| Formula | Space group | Case | Theory | Remark | Result |
|---|---|---|---|---|---|
| hydroxylated α-quartz SiO2(0001) surface with a geminal silanol density of 9.7 OH/nm² | - | etch step (*O)2SiF2 + HCl(g) → (*O)SiClF2 + *OH (HCl breaking the Si-O back bond), 1.44 nm² supercell | r2SCAN+rVV10 | this method missed its lab check on barriers; a higher saddle may lie on the way; the saddle covers only a later part of the step; the saddle covers only part of the step | reverse barrier 0.46 eV |
| pristine (-111) facet of monoclinic-phase ZrO2 | - | ordered monolayer of the thiol C8H18S (R-SH → RS* + H*, R = octyl, H* on a surface anion), packing density 2.25 molecules/nm², 1 per supercell | rev-vdW-DF2 | this kind of calculation missed its lab check | monolayer thickness (from the uncoated surface's top atom to the molecules', not counting H) 4.8 Å |
| gas-phase reaction Ti(NMe2)3(OEt) → Ti(NMe2)2(OEt) + NMe2 | - | - | a collision-limit estimate on r2SCAN-D4//PBE0-D3(BJ) | not checked against measurements | log10 of an upper bound on the high-pressure rate constant in s⁻¹ (200 °C) -14.8; log10 of an upper bound on the high-pressure rate constant in s⁻¹ (300 °C) -8.7; log10 of an upper bound on the high-pressure rate constant in s⁻¹ (400 °C) -4.4 |
| α-Al2O3 | - | substitutional Ga impurity at the Al site, total spin moment of 1 μB in the -1 charge state and 0 μB in the -2 charge state | r²SCAN | one charge is never the lowest (negative U); from an extrapolated curve; such values missed their lab check | relaxation energy (charge -2, from the geometry of charge -1) 1.48 eV; Huang Rhys factor (charge -2, from the geometry of charge -1) 32 |
| a-In-Ga-O (cation ratio In:Ga = 2:1) | - | O atom (bonded to 3 In and 1 Ga; 3.91 Å from the defect) at interstitial H (charge -1; as H on metal; nearest metals In at 1.8 Å, In at 2.2 Å, In at 2.5 Å, In at 3.0 Å and In at 3.2 Å) | r²SCAN | such values missed their lab check; a learned potential made the glass; usually not the lowest form at this charge; includes a lasting rearrangement of the glass | quadrupole coupling C_Q of ¹⁷O 3.11 MHz; field-gradient asymmetry η 0.78 |
| C-type Dy2O3 | - | substitutional Mg impurity at the Dy site, substitutional site 8a, coordination number 6 with O ligands, mean bond length at the site 2.28 Å | DD-RSH-CAM | a further charge may be stable; this method missed its lab check | highest stable charge 3 e; lowest stable charge -1 e |
| 6-layer stack of BN in Ab Bc Ab Bc Ab Bc stacking | - | stacking sequence read from the bottom up, capital letters denote anions | optB86b-vdW | not checked against measurements | spacing between the facing atomic planes of layers 1 and 2 (from the bottom) 3.258 Å; spacing between the facing atomic planes of layers 2 and 3 (from the bottom) 3.246 Å; spacing between the facing atomic planes of layers 3 and 4 (from the bottom) 3.245 Å; spacing between the facing atomic planes of layers 4 and 5 (from the bottom) 3.246 Å; spacing between the facing atomic planes of layers 5 and 6 (from the bottom) 3.255 Å |
| pristine W(110) compared with an amorphous Si3N4 surface carrying 4.3 NH2 and 4.3 NH groups per nm² | - | initial uptake of MoCl5 after the inhibitor benzenethiol (100 Pa; a full layer wherever it stays), under 10 Pa of precursor | transition-state theory on r2SCAN+rVV10 (no better than guessing on published processes) | this method missed its lab check on sticking probabilities; first steps on ideal surfaces, not a film's selectivity; one patch of a glass that a learned potential made; the limits are for a further step that takes 1 s or no time; the slab has a lower form; this approach missed its lab check on selectivity; uptake on Si3N4 may be too high; uptake on W(110) is rough | lower limit of log10 of the uptake rate on W(110) over that on Si3N4 (400 °C) -1.6; lower limit of log10 of the uptake rate on W(110) over that on Si3N4 (550 °C) 6.6; upper limit of log10 of the uptake rate on W(110) over that on Si3N4 (400 °C) 0.1; upper limit of log10 of the uptake rate on W(110) over that on Si3N4 (550 °C) 19.2 |
| Cl-terminated Si(001)-(2×1) | - | band of the Si-Cl stretch of Cl bonded to Si (one mode per cell) at the reacting site before the step SiCl2(g) + Cl* → SiCl3* (at a surface Si atom), 2.4 nm² surface cell | PBEsol | not checked against measurements; rough, from few k-points | infrared intensity (per cell, summed over both in-plane directions) 16 km/mol |
| reaction AlH(Me-amd)* → Al(Me-amd)* + H* on Al/Co-terminated CoAl(110) | - | Me-amd: N,N'-dimethylacetamidinate | r2SCAN+rVV10//rev-vdW-DF2 | this method puts whole depositions too far uphill; the slab's lower magnetic state isn't used | reaction energy (each species adsorbed separately) -0.04 eV |
| gaseous Ir(PF3)2 | - | name: bis(trifluorophosphine)iridium | PBE0-D3(BJ)//ωB97X-D3(BJ) | not checked against measurements | vertical ionization energy 8.23 eV; adiabatic ionization energy 7.55 eV; vertical electron affinity 1.88 eV; adiabatic electron affinity 2.70 eV; anion vertical detachment energy 3.28 eV |
| surface reaction NH3(ads) + F(ads) → NH2(ads) + HF(ads) on Ni-terminated δ-Ni2Si(100) in the b < a < c setting | - | - | rev-vdW-DF2 | not checked against measurements | reaction energy (each species adsorbed separately) 0.96 eV |
| amorphous form of InGaZnO4 | - | O atom (neighbours Ga at 1.89 Å (which has 6 O), In at 2.11 Å (5 O), In at 2.26 Å (4 O); 2.88 Å from the defect) at an O vacancy (charge 0; the missing O was bonded to 2 In and 1 Ga; nearest metals Ga at 1.7 Å, In at 1.9 Å, In at 2.7 Å, In at 3.5 Å and In at 3.6 Å) | LAK ΔSCF on r2SCAN geometries | not checked against measurements; a learned potential made the glass | core-level O 1s binding-energy shift (relative to its element's mean in the defect-free film) -1.24 eV |
| gas-phase reaction COF2 → CF2 + O | - | - | PBE0-D3(BJ) | not checked against measurements | bond dissociation enthalpy at 298 K 672.5 kJ/mol; reaction entropy at 298 K and 1 bar 143 J/(mol K) |
| Se on Mo's site in free-standing monolayer MoSSe (Janus 2H) | - | - | HSE06 | such values missed their lab check | transition level above valence band (-1/-2) 2.51 eV; transition level below conduction band (-1/-2) -0.41 eV; transition level relative to the vacuum level (-1/-2) -3.56 eV |
| OH-terminated amorphous TiO2 (4.1 OH nm⁻²) | - | reaction O-H* + Ti(NMe2)4 → O-Ti(NMe2)3* + HNMe2 (Ti(NMe2)4 = tetrakis(dimethylamido)titanium), surface cell area 1.46 nm² | ωB97M-V//r2SCAN+rVV10 | not checked against measurements; one patch of a glass that a learned potential made | reaction energy (from the separated reactants to the adsorbed products) -2.61 eV; reaction energy (from the separated reactants to the separated products) -1.91 eV; desorption energy of the gaseous product 0.69 eV |
| TiSi2 | Cmcm | randomly placed Si vacancies, 3.0 per 100 lattice sites, or 5% of the Si sites | LDA on PBEsol geometries | - | density of states at the Fermi level 0.33 states/(eV atom) |
| L12-ordered CuAu3 | - | structure optimized with r2SCAN | PBEsol + Boltzmann transport with a constant mean free path | not checked against measurements | transverse orbital magnetoresistance Δρ/ρ (averaged over three axes, with field times mean free path at 100 T nm) 3.1 %; transverse orbital magnetoresistance Δρ/ρ (averaged over three axes, with field times mean free path at 1000 T nm) 55 %; longitudinal orbital magnetoresistance Δρ/ρ (averaged over three axes, with field times mean free path at 100 T nm) 0.64 %; longitudinal orbital magnetoresistance Δρ/ρ (averaged over three axes, with field times mean free path at 1000 T nm) 12 % |
| Pb2ZrTiO6 | R3m | interstitial Al | r²SCAN | - | Bader charge of the Al atom (defect charge +3) 2.53 e; Bader charge of the Al atom (defect charge +1) 2.48 e |
| cubic Mo | Im-3m | under [110] uniaxial tensile stress | PBEsol | - | true tensile stress (at 1% tensile strain) 3.02 GPa; true tensile stress (at 2.5% tensile strain) 7.36 GPa; true tensile stress (at 5% tensile strain) 14.2 GPa; true tensile stress (at 7.5% tensile strain) 20.3 GPa; true tensile stress (at 10% tensile strain) 25.3 GPa; true tensile stress (at 12.5% tensile strain) 29.4 GPa |
| orthorhombic ZrIr | Cmcm | at the r2SCAN equilibrium geometry, lattice constants ordered a < c < b | HSE06 + Boltzmann transport with a constant mean free path | the same calculation in r2SCAN missed its lab check; so anisotropic that a polycrystal's value can lie far from the mean | apparent carrier density from the size of the mean Hall coefficient at 295 K 0.963 ×10²² cm⁻³; Hall mobility at 295 K per nm of mean free path 3.51 cm²/(V s) |
| the reaction MoO(OH)Br2* → MoO2Br2* + H* on Si-terminated tetragonal MoSi2(112) | - | - | harmonic transition-state theory on RPBE//rev-vdW-DF2 | the surface itself rearranges; the saddle is mainly another motion than the bond's breaking; further bonds break past the saddle | log10 of the forward rate constant in s⁻¹ (200 °C) 2.9; log10 of the forward rate constant in s⁻¹ (300 °C) 4.7; log10 of the forward rate constant in s⁻¹ (400 °C) 6.0; log10 of the backward rate constant in s⁻¹ (300 °C, per site at unit coverages) 1.4 |
| SiO2/4H-SiC(11-20) interface | - | Si atom (bonded to 4 C at 1.88 to 1.89 Å; 6.9 Å into the 4H-SiC from the interface) in a stack | HSE06 | one small model of the interface | intrinsic-atomic-orbital (IAO) charge of Si (ground state) 1.07 e |
| H-passivated Si(001)-2×1, except at the reaction site, with a single Sb atom in the closest non-bonded top-layer site of the same type | - | reaction SiHCl3(g) → SiHCl2* + Cl* (dissociative adsorption) at the two atoms of one dimer (bare Si and bare Si), H-free Sb, 2.36 nm² cell | transition-state theory on RPBE//r2SCAN+rVV10 | r2SCAN+rVV10 missed its lab check on barriers | log10 of the rate of crossing the barrier in s⁻¹ (from the gas at 1 Torr, per free site, 400 °C) -2.6; log10 of the rate of crossing the barrier in s⁻¹ (from the gas at 1 Torr, per free site, 600 °C) -1.7; log10 of the rate of crossing the barrier in s⁻¹ (from the gas at 1 Torr, per free site, 800 °C) -1.1; log10 of the rate of crossing the barrier in s⁻¹ (from the gas at 1 Torr, per free site, 1000 °C) -0.6 |